First-principles data

1. cubic BaSnO3 (Pm-3m, #221), pressurized to 2 GPa: vdW-DF2 G_VRH 85.84 GPa, Hill-averaged Young's modulus 210.4 GPa, stiffness matrix element C11 237.8 GPa, stiffness matrix element C12 72.56 GPa, stiffness matrix element C44 88.03 GPa, isotropic Poisson ratio (VRH) 0.225; vs experimental value: BaSnO3 (Pm-3m) at ambient pressure: shear modulus 99.9 GPa (ceramic, 298 K, 95% dense), Young's modulus 244 GPa (ceramic, 298 K, 95% dense); BaSnO3 (cubic, Pm-3m) at ambient pressure: Poisson's ratio 0.22 (ceramic)
2. Sr3Sc4O9 (R3, #146): MACE-MPA-0 (machine-learned potential) G_VRH 63.46 GPa, Hill-averaged Young's modulus 162.7 GPa, stiffness matrix element C11 232.6 GPa, stiffness matrix element C12 95.31 GPa, stiffness matrix element C13 49.62 GPa, stiffness matrix element C33 264.3 GPa
3. Zn3Sn3Se2Te4 (C2/m, #12): PET-MAD-S 1.6 (machine-learned potential) (remark: doubtful: it relaxed to a cell whose proportions differ from the given one's by over 8%) G_VRH 16.41 GPa, Hill-averaged Young's modulus 41.67 GPa, isotropic Poisson ratio (VRH) 0.270, longitudinal wave velocity of the polycrystalline aggregate 2.915 km s⁻¹, transverse acoustic velocity v_T in polycrystalline form 1.637 km s⁻¹, Debye temperature from elastic wave velocities 179.5 K
4. FeB-type HfSi: PET-OMat-S (machine-learned potential) G_VRH 91.76 GPa, Hill-averaged Young's modulus 228.5 GPa, isotropic Poisson ratio (VRH) 0.245, longitudinal wave velocity of the polycrystalline aggregate 5.217 km s⁻¹, transverse acoustic velocity v_T in polycrystalline form 3.031 km s⁻¹, Debye temperature from elastic wave velocities 388.1 K
5. Hf2MnAu9 (P4/mmm), on the lattice of Nb2MnAu9: PET-OMat-S (machine-learned potential) G_VRH 17.36 GPa, Hill-averaged Young's modulus 50.05 GPa, stiffness matrix element C11 165.5 GPa, stiffness matrix element C12 141.5 GPa, stiffness matrix element C13 127.6 GPa, stiffness matrix element C33 165.9 GPa
6. Ca2PbI6 (P-31m): vdW-DF3-opt2 G_VRH 7.49 GPa, Hill-averaged Young's modulus 19.09 GPa, stiffness matrix element C11 30.48 GPa, stiffness matrix element C12 8.88 GPa, stiffness matrix element C13 8.13 GPa
7. Ga7As3Sb4 (R3, #146): PET-MAD-S 1.6 (machine-learned potential) G_VRH 34.69 GPa, Hill-averaged Young's modulus 85.95 GPa, stiffness matrix element C11 106.9 GPa, stiffness matrix element C12 31.63 GPa, stiffness matrix element C13 25.23 GPa, stiffness matrix element C33 115.5 GPa
8. SrY3Mg4 (P4/mmm, #123): PET-OMat-S (machine-learned potential) G_VRH 17.64 GPa, Hill-averaged Young's modulus 45.23 GPa, stiffness matrix element C11 70.89 GPa, stiffness matrix element C12 3.44 GPa, stiffness matrix element C13 29.18 GPa, stiffness matrix element C33 45.30 GPa
9. TiCr2AlC2 (P63/mmc, #194): MACE-MPA-0 (machine-learned potential) G_VRH 137.3 GPa, Hill-averaged Young's modulus 338.2 GPa, stiffness matrix element C11 408.4 GPa, stiffness matrix element C12 104.2 GPa, stiffness matrix element C13 137.5 GPa, stiffness matrix element C33 319.8 GPa; vs experimental value: shear modulus 133 GPa (ceramic), Young's modulus 315 GPa (ceramic)
10. InGa3BAs5 (R3m, #160): PET-MAD-S 1.6 (machine-learned potential) G_VRH 41.36 GPa, Hill-averaged Young's modulus 103.5 GPa, stiffness matrix element C11 123.4 GPa, stiffness matrix element C12 40.64 GPa, stiffness matrix element C13 34.33 GPa, stiffness matrix element C33 160.0 GPa
11. Sc5AsS4 (Immm, #71): MACE-MPA-0 (machine-learned potential) G_VRH 62.64 GPa, Hill-averaged Young's modulus 155.2 GPa, isotropic Poisson ratio (VRH) 0.238, longitudinal wave velocity of the polycrystalline aggregate 6.841 km s⁻¹, transverse acoustic velocity v_T in polycrystalline form 4.009 km s⁻¹, Debye temperature from elastic wave velocities 502.8 K
12. PuGa (Cmmm, #65): MACE-MPA-0 (machine-learned potential) G_VRH 33.66 GPa, Hill-averaged Young's modulus 87.37 GPa, isotropic Poisson ratio (VRH) 0.298
13. Co3AgCu2 (P3m1, #156): EAM (force field) G_VRH 44.18 GPa, Hill-averaged Young's modulus 120.0 GPa, stiffness matrix element C11 210.9 GPa, stiffness matrix element C12 106.8 GPa, stiffness matrix element C13 94.50 GPa, stiffness matrix element C33 253.2 GPa
14. PbGeTeO6 (P-6c2, #188): MACE-MPA-0 (machine-learned potential) G_VRH 39.62 GPa, Hill-averaged Young's modulus 104.1 GPa, stiffness matrix element C11 196.5 GPa, stiffness matrix element C12 95.94 GPa, stiffness matrix element C13 43.21 GPa, stiffness matrix element C33 123.7 GPa
15. V2RhPt (Cmmm, #65): MACE-MPA-0 (machine-learned potential) G_VRH 111.4 GPa, Hill-averaged Young's modulus 287.5 GPa, isotropic Poisson ratio (VRH) 0.291, longitudinal wave velocity of the polycrystalline aggregate 5.638 km s⁻¹, transverse acoustic velocity v_T in polycrystalline form 3.062 km s⁻¹, Debye temperature from elastic wave velocities 422.3 K
16. Mn4NiGa5 (P4/mmm, #123): PET-OMat-S (machine-learned potential) G_VRH 61.09 GPa, Hill-averaged Young's modulus 153.2 GPa, stiffness matrix element C11 200.5 GPa, stiffness matrix element C12 30.41 GPa, stiffness matrix element C13 81.04 GPa, stiffness matrix element C33 148.4 GPa
17. FeNiPt6 (I4/mmm, #139): SevenNet-0 (machine-learned potential) G_VRH 59.63 GPa, Hill-averaged Young's modulus 158.7 GPa, stiffness matrix element C11 215.1 GPa, stiffness matrix element C12 138.9 GPa, stiffness matrix element C13 133.4 GPa, stiffness matrix element C33 174.9 GPa
18. SnO2 (C2/m): PBEsol G_VRH 51.79 GPa, Hill-averaged Young's modulus 136.5 GPa, isotropic Poisson ratio (VRH) 0.318, longitudinal wave velocity of the polycrystalline aggregate 5.470 km s⁻¹, transverse acoustic velocity v_T in polycrystalline form 2.826 km s⁻¹; vs experimental value: SnO2 (P42/mnm): Young's modulus 263 GPa (298 K), Poisson's ratio 0.29 (298 K); SnO2 (cassiterite (rutile structure), P42/mnm): shear modulus 101.8 GPa (298 K, isotropic average); SnO2 (cassiterite, P42/mnm): longitudinal speed of sound 6.95 km/s, transverse speed of sound 3.4 km/s (mean value for mineral)
19. YRu (Pm-3m, #221): PET-OMAD-S (machine-learned potential) G_VRH 37.87 GPa, Hill-averaged Young's modulus 102.0 GPa, stiffness matrix element C11 177.0 GPa, stiffness matrix element C12 78.23 GPa, stiffness matrix element C44 31.67 GPa, isotropic Poisson ratio (VRH) 0.347
20. Mg5Au3 (Cmmm, #65): PET-MAD-S 1.6 (machine-learned potential) G_VRH 26.85 GPa, Hill-averaged Young's modulus 70.92 GPa, isotropic Poisson ratio (VRH) 0.321, longitudinal wave velocity of the polycrystalline aggregate 3.556 km s⁻¹, transverse acoustic velocity v_T in polycrystalline form 1.826 km s⁻¹, Debye temperature from elastic wave velocities 230.8 K
21. Nb2PbC (P63/mmc, #194): PET-OMAD-S (machine-learned potential) G_VRH 65.94 GPa, Hill-averaged Young's modulus 171.4 GPa, stiffness matrix element C11 243.7 GPa, stiffness matrix element C12 85.27 GPa, stiffness matrix element C13 108.8 GPa, stiffness matrix element C33 192.9 GPa
22. Sc3Pd4Zn2 (C2/m, #12): PET-OMat-S (machine-learned potential) G_VRH 28.62 GPa, Hill-averaged Young's modulus 78.42 GPa, isotropic Poisson ratio (VRH) 0.370, longitudinal wave velocity of the polycrystalline aggregate 4.334 km s⁻¹, transverse acoustic velocity v_T in polycrystalline form 1.970 km s⁻¹, Debye temperature from elastic wave velocities 255.7 K
23. LiLa2AuO2S2 (P-4m2, #115): PBEsol+D3 G_VRH 35.42 GPa, Hill-averaged Young's modulus 93.06 GPa, stiffness matrix element C11 164.5 GPa, stiffness matrix element C12 55.97 GPa, stiffness matrix element C13 57.79 GPa
24. AgAlO2 (R-3m), on the lattice of AgGaO2: PBEsol G_VRH 60.03 GPa, Hill-averaged Young's modulus 153.6 GPa, stiffness matrix element C11 213.0 GPa, stiffness matrix element C12 53.99 GPa, stiffness matrix element C13 41.09 GPa
25. Ca6AlGaO2 (Fm-3m, #225): PET-OMat-S (machine-learned potential) G_VRH 34.03 GPa, Hill-averaged Young's modulus 83.44 GPa, stiffness matrix element C11 80.04 GPa, stiffness matrix element C12 36.14 GPa, stiffness matrix element C44 45.65 GPa, isotropic Poisson ratio (VRH) 0.226
26. SnGe4SiN8 (I-4, #82): PET-OMat-S (machine-learned potential) G_VRH 85.29 GPa, Hill-averaged Young's modulus 220.6 GPa, stiffness matrix element C11 246.7 GPa, stiffness matrix element C12 143.2 GPa, stiffness matrix element C13 142.1 GPa, stiffness matrix element C33 253.3 GPa
27. BaSrPb (P4/nmm, #129), in the BaCaPb lattice: r2SCAN G_VRH 15.00 GPa, Hill-averaged Young's modulus 38.96 GPa, stiffness matrix element C11 54.71 GPa, stiffness matrix element C12 12.58 GPa, stiffness matrix element C13 24.95 GPa, stiffness matrix element C33 58.40 GPa
28. NbCrPt6 (P4/mmm, #123): MACE-MPA-0 (machine-learned potential) G_VRH 98.26 GPa, Hill-averaged Young's modulus 259.6 GPa, stiffness matrix element C11 351.4 GPa, stiffness matrix element C12 186.9 GPa, stiffness matrix element C13 189.3 GPa, stiffness matrix element C33 340.2 GPa
29. LiHF2 (R-3m, #166): LDA G_VRH 15.22 GPa, Hill-averaged Young's modulus 42.19 GPa, isotropic Poisson ratio (VRH) 0.386
30. ScAgZnAl (F-43m, #216), in the ScCuZnAl lattice: MACE-MPA-0 (machine-learned potential) G_VRH 50.37 GPa, Hill-averaged Young's modulus 135.4 GPa, stiffness matrix element C11 174.0 GPa, stiffness matrix element C12 130.0 GPa, stiffness matrix element C44 86.79 GPa, isotropic Poisson ratio (VRH) 0.344
31. Ti3Co4Al (P4/mmm): MACE-MPA-0 (machine-learned potential) G_VRH 65.66 GPa, Hill-averaged Young's modulus 174.7 GPa, stiffness matrix element C11 281.7 GPa, stiffness matrix element C12 97.71 GPa, stiffness matrix element C13 140.9 GPa, stiffness matrix element C33 218.5 GPa
32. VRu7 (Fm-3m, #225): PBEsol G_VRH 178.2 GPa, Hill-averaged Young's modulus 452.0 GPa, stiffness matrix element C11 475.9 GPa, stiffness matrix element C12 249.4 GPa, stiffness matrix element C44 241.5 GPa, isotropic Poisson ratio (VRH) 0.268